Calculated properties

hexagonal MnNa6O4 (P63mc, No. 186), (10-10) surface plane, Na-terminated, with 2 Na beneath, from the bulk band edges; r2SCAN+U; electron affinity: 0.85 eV
Y5Co2O12 (P1), (010) surface, ending in 2 Y over 4 O, from the bulk band edges; HSE06; electron affinity: 2.85 eV
monoclinic V2CoO6, (010) surface plane, terminated by half a layer of V2CoO6, with V2CoO6 beneath, from the bulk band edges; r2SCAN+U; electron affinity: 5.10 eV
MgZn7O8 (Cm), (021) surface, ending in MgZn3O4 over Zn4O4, from the bulk band edges; r²SCAN; electron affinity: 4.33 eV
tetragonal BaS3 (P-421m, No. 113), (001) surface plane, terminated by 2 S, with S beneath, from the bulk band edges; HSE06; electron affinity: 4.04 eV
Na4Fe2O5 (P21/c), (10-2) surface, ending in O over Na, from the bulk band edges; HSE06; electron affinity: 1.86 eV
Th2O(PO4)2 (Cmce), (201) surface, ending in O (out of ThO) over half a plane of O, OP, Th (out of ThO) and O, from the bulk band edges; HSE06; electron affinity: 1.56 eV
AgCuIn2S4 (I-4), (101) surface, ending in S over In, from the bulk band edges; r²SCAN; electron affinity: 5.14 eV
orthorhombic CuYBaS3 (Cmcm, No. 63), (130) surface plane, Cu-terminated, with Ba beneath, from the bulk band edges; HSE06; electron affinity: 2.47 eV
rhombohedral WMn3O6 (R-3, No. 148), (02-21) surface plane, O-terminated, with Mn2O beneath, from the bulk band edges; r2SCAN+U; electron affinity: 3.27 eV
rhombohedral SrNi2As2O8 (R-3, No. 148), (0001) surface plane, terminated by half a layer of Sr, with O beneath, from the bulk band edges; HSE06; electron affinity: 1.73 eV
rhombohedral CuSbS3 (R-3, No. 148), (01-12) surface plane, S-terminated, with Sb beneath, from the bulk band edges; HSE06; electron affinity: 5.07 eV